Calculated properties

the aqueous cleavage of the Si-Ge bond of SiH(GeH3)(OH)-GeH3 (a cluster model of SiGe) by F⁻ with NH4⁺, 3 further explicit waters, etchant at 1 mol/L, its parts already together, associative path / ωB97M-V/SMD//B3LYP-D4 (remark: this method missed its lab check; ωB97M-V's barriers for Ge and SiGe are far above those from measured etch rates) / free energy of activation ΔG_act (25 °C, max. rise from reactants or any prior minimum) 40.5 kJ/mol / log10 of the pseudo-first-order Eyring rate constant per bond in s⁻¹ at 25 °C and 1 mol/L preassociated etchant 5.7
Mo–O bond cleavage in MoO2(OH)-OMoO2OH (a cluster model of MoO3) by HF2⁻ in aqueous solution, no further explicit waters, etchant at 1 mol/L, an alternative to the lowest path found, a path on which the metal first binds the new group / LC-ωPBE-D3(BJ)/SMD//B3LYP-D4 (remark: this method missed its lab check; the metal has fewer neighbors than in many solids, so may react far more easily than its film; the metal may hold too few waters; with so few waters the barrier may be far off; ωB97M-V's barriers on metals are below measured ones; forms with a further bridge, which can be much lower, were left out) / free energy of activation ΔG_act (25 °C, max. rise from reactants or any prior minimum) 30.3 kJ/mol
H3PO4-mediated Ga–P bond scission in the GaP model cluster Ga(OH)2(H2O)-PH2 in water, 4 additional explicit water molecules, 1 M etchant, pathway in which the metal first binds the incoming group / ωB97M-V/SMD//B3LYP-D4 (remark: this method missed its lab check; the metal has fewer neighbors than in many solids, so may react far more easily than its film; the metal may hold too few waters; ωB97M-V's barriers on metals are below measured ones) / free energy of activation ΔG_act (25 °C, max. rise from reactants or any prior minimum) 66.0 kJ/mol / log₁₀(k_TST/s⁻¹) per bond (25 °C, [etchant] = 1 M) 1.2
borosilicate glass B-O scission by H2F3⁻ (aqueous, cluster model B(OH)F-OSi(OH)3), 3 additional explicit water molecules, 1 M etchant, associative mechanism / ωB97M-V/C-PCM//B3LYP-D4 (remark: this method missed its lab check; rough, as its top isn't a saddle) / activation free energy at 25 °C (largest rise from the reactants or any earlier minimum, on or off the pathway) 40.8 kJ/mol / log₁₀(k_TST/s⁻¹) per bond (25 °C, [etchant] = 1 M) 5.6
H3PO4-mediated Si–O bond scission in the SiO2 model cluster Si(OSiH3)2(OCH3)-OSiH3 in water, etchant conc. 1 M, 3 added explicit waters, 2nd alternate to the lowest path located, associative type / LC-ωPBE-D3(BJ)/SMD//B3LYP-D4 (remark: this method missed its lab check) / free energy of activation ΔG_act (25 °C, max. rise from reactants or any prior minimum) 72.1 kJ/mol
Ge–O bond cleavage in Ge(OH)3-OSiH3 (a cluster model of SiGe oxide) by aqueous OH⁻, 2 additional explicit water molecules, 1 M etchant, associative mechanism / PBE0-D3(BJ)/SMD//B3LYP-D4 (remark: this method missed its lab check) / free energy of activation ΔG_act (25 °C, max. rise from reactants or any prior minimum) 38.2 kJ/mol / log₁₀(k_TST/s⁻¹) per bond (25 °C, [etchant] = 1 M) 6.1
Si(CH3)(OH)2–OSiH3 + HF2⁻(aq) (Si–O cleavage, low-k SiCOH cluster model), 1 additional explicit water molecule(s), etchant 1 mol/L, associative pathway / DLPNO-CCSD(T)/CBS//B3LYP-D4 plus ωB97M-V/SMD solvation (remark: this method missed its lab check; with so few waters the barrier may be far off) / free energy of activation ΔG_act (25 °C, max. rise from reactants or any prior minimum) 56.2 kJ/mol / log₁₀(k_TST/s⁻¹) per bond (25 °C, [etchant] = 1 M) 3.0
aqueous cleavage of the Si-Si bond of SiH-Si at a corner of a ten-atom cage cut from silicon and capped with H, as on a (111) face (a cluster model of silicon) by water (helped by H3PO4), 3 additional explicit water molecules, 1 M etchant, associative mechanism / ωB97M-V/SMD//B3LYP-D4 (remark: this method missed its lab check) / free energy of activation ΔG_act (25 °C, max. rise from reactants or any prior minimum) 158.6 kJ/mol / log₁₀(k_TST/s⁻¹) per bond (25 °C, [etchant] = 1 M) -15.0 / log_10 of the per-bond second-order Eyring rate constant (M⁻¹ s⁻¹) at 25 °C in the dilute limit -15.0